Calculated properties

compound, symmetry, system, functional, remark, result
"loss of one O atom from adsorbed IrO₂ to the Ir(100) surface, leaving IrO* and O*", -, -, optB88-vdW//rev-vdW-DF2, this method puts whole depositions too far uphill, reaction energy (each species adsorbed separately) -0.73 eV
pristine MgO(100), -, "ordered monolayer of the carboxylic acid C7H6O2 (R-COOH → RCOO* + H*, R = phenyl, H* on a surface anion), 3.79 molecules per square nanometre, with 2 in the computational cell", rev-vdW-DF2, this kind of calculation missed its lab check; such changes were mostly too negative, "change in work function on coating (the step in the vacuum level, with no band bending) 0.31 eV"
GaAl7N8, Cm, "Ce on Al's site, an ordered alloy, on the 4b site with 4 N neighbours at a mean 1.89 Å", r2SCAN with HSE06 band edges, not checked against measurements, zero phonon line (hole capture at charge 0) 2.96 eV; relaxation energy (hole capture at charge 0) 0.54 eV; mean phonon energy (hole capture at charge 0) 83 meV; lower bound on the Huang Rhys factor (hole capture at charge 0) 6.5; classical barrier to nonradiative capture (hole capture at charge 0) 2.70 eV; emission width at 300 K (hole capture at charge 0) 0.52 eV
Q³ α-cristobalite SiO₂(101) surface (4.9 SiOH nm⁻²), -, "band of the Mg-O stretch of OH2 bonded to Mg (one mode per cell) at the reacting site before the step Mg-O-H* + Hf(NMe2)4 → Mg-O-Hf(NMe2)3* + HNMe2 (earlier: MgCp2 binds at O-H and loses Cp as CpH, then H2O replaces the grafted group's Cp with OH, releasing CpH), simulation cell of 1.6 nm²", rev-vdW-DF2, "other bonds also changed, which the equation doesn't show", mean length of the stretching bonds 2.010 Å
reaction PtCl2(CO)2* → PtCl2(CO)* + CO* on Si-terminated PtSi(011) (axes b < a < c) precovered with 15.8 Si per nm², -, A = 1.58 nm², harmonic transition-state theory on r2SCAN+rVV10//rev-vdW-DF2, "the same calculation in rev-vdW-DF2 missed its lab check on clean surfaces' barriers; the surface itself rearranges; an adsorbed state may be short-lived; the search may have missed a lower arrangement of the layer; only an estimate, as no saddle converged; may be too fast, as any rise to the separated fragments isn't counted", log10 of the forward rate constant in s⁻¹ (200 °C) 10.4; log10 of the forward rate constant in s⁻¹ (300 °C) 11.2; log10 of the forward rate constant in s⁻¹ (400 °C) 11.7
"InN (11-20) surface, otherwise clean", -, "reaction H2(g) + CH3* → H* + CH4(g) (exchange with a surface group; the molecule's H atom bonds to the surface group's C atom, and the rest of the molecule stays on the surface) at a surface In atom, neighbouring N site occupied by H, cell area 1.40 nm²", rev-vdW-DF2//r2SCAN+rVV10, not checked against measurements, "adsorption energy before reaction (negative if bound) -0.08 eV; reaction energy (from the separated reactants to the separated products) 0.06 eV; reaction energy (from the separated reactants to the adsorbed products, before desorption) -0.18 eV; desorption energy of the gaseous product 0.24 eV"
solution-phase reaction SiH(NH₂)₂(SiH₃) + H₂O₂ → SiH(NH₂)₂(OSiH₃) + H₂O (solvent: water), -, "1 M undissociated species in pure water, implicit solvent only", PBE0-D3(BJ)/SMD//B3LYP-D4, checked against only a few measurements, Gibbs energy of reaction at 25 °C -517.7 kJ/mol
"2H-MoS₂:Br (P63/mmc, [Br] = 3.7×10²⁰ cm⁻³, 1% of S sites)", -, "layered bulk, q = 0 dopants in a periodic supercell, cell fixed at the host r2SCAN+rVV10 lattice, dopant site m, spin-orbit coupling not included", TASK on r2SCAN+rVV10 geometries, "not checked against measurements; another form is close in energy, and other methods may prefer it", magnetic moment per dopant 1 μB; magnetic moment on Br 0.06 μB; magnetic moment on Br's neighbors 0.93 μB
a-InGaZnO (In:Ga:Zn = 4:1:1), -, "O atom (bonded to 3 In and 1 Zn; 3.23 Å from the defect) at an O vacancy holding one H (charge -1; as H on metal; the missing O was bonded to 3 In; nearest metals In at 2.0 Å, In at 2.1 Å, In at 2.3 Å, In at 3.1 Å and In at 3.3 Å)", HSE06 on r2SCAN geometries, "such values missed their lab check; a learned potential made the glass; metals trap two of the electrons, and in HSE06 such forms are almost never as stable as charge +1; includes a lasting rearrangement of the glass", quadrupole coupling C_Q of ¹⁷O -2.52 MHz
a-In-Zn-O (cation ratio In:Zn = 1:5), -, "Zn atom (neighbours O at 1.83, 1.86 and 1.95 Å; nearest metal Zn at 2.95 Å; 2.75 Å from the defect) at interstitial H (charge +1; as a hydroxyl; nearest metals Zn at 2.2 Å, Zn at 2.3 Å, Zn at 2.5 Å, Zn at 2.8 Å and Zn at 2.9 Å)", r2SCAN, such values missed their lab check; a learned potential made the glass, quadrupole coupling C_Q of ⁶⁷Zn 58.0 MHz; field-gradient asymmetry η 0.38
α-Al2O3, R-3c, "C on O's site next to Hf on Al's site, charge 0, spin 1/2, about C1 symmetry", PBEsol on HSE06 geometries, -, net spin on all the Al atoms 0.03 electrons; net spin on all the C atoms 0.70 electrons; net spin on all the Hf atoms 0.07 electrons; net spin on all the O atoms 0.20 electrons
Co at an Al site of the [-111] Σ7 (321) symmetric tilt grain boundary in NiAl with the CsCl structure, -, areal solute density 1/0.92 nm⁻², RPBE, not checked against measurements, segregation energy from a substitutional site in bulk NiAl (negative if bound) (most stable site) -0.30 eV
bare In0.5Ga0.5As(110), -, "O atom (in OH; bonded to H, and to As of the surface; donating an H bond to O) of reacted H2O2 (split into OH (on As) and OH (on Ga)), coverage 0.69 per nm²", r2SCAN ΔSCF on r2SCAN+rVV10 geometries, "its lab check passed, but had no case like this; the alloy is an ordered stand-in; other products may be lower", "core-level O 1s binding energy (from the vacuum level of the adsorbate-free surface, calibrated to one measured line) 535.63 eV"
"hydroxylated monoclinic HfO2(-111), with 2.3 terminal OH and 2.3 bridging OH per nm²", -, "band of the bend of CH bonded to two C and Ru (mixed with the C-C stretch of CH bonded to two C and Ru; the 4th highest in wavenumber of 6 such; 2 modes per cell) at the reacting site after the step O-H* + RuCp2 → O-Ru(C5H5)* + CpH, 1.3 nm² cell", rev-vdW-DF2, not checked against measurements; the product may have lower forms, "infrared intensity (per cell, field normal to the surface) 0.8 km/mol"
amorphous InGaZnO4 with 6.9 OH per nm², -, "Sn atom (in C4H12N2Sn; bonded to 2 N, and to 2 O of the surface) of the adsorbed product of the step O-H* + O-Sn(NMe2)3* → (O)2Sn(NMe2)2* + HNMe2 (earlier: Sn(NMe2)4 binds at O-H and loses NMe2 as HNMe2), coverage 0.86 per nm²", r2SCAN ΔSCF on r2SCAN+rVV10 geometries, "not checked against measurements; one small patch, and a learned potential made the glass; the surface is metastable, as it has a lower form; the product may have lower forms", core-level Sn 3d5/2 binding-energy shift (relative to Sn bonded to 4 N in gaseous Sn(NMe2)4) -0.57 eV; initial-state part of the Sn 3d5/2 shift (relative to Sn bonded to 4 N in gaseous Sn(NMe2)4) 0.21 eV; final-state (screening) part of the Sn 3d5/2 shift (relative to Sn bonded to 4 N in gaseous Sn(NMe2)4) -0.78 eV
bare Mo(110) surface, -, "band of the W-C stretch of C bonded to O and W (mixed with the skeletal bend at C bonded to O and W; 2 modes per cell) at the reacting site after the step W(CO)6 → W(CO)5* + CO*, simulation cell of 1.1 nm²", rev-vdW-DF2, such values missed their lab check in r2SCAN+rVV10; the product may have lower forms, harmonic wavenumber (intensity-weighted mean) 413 cm-1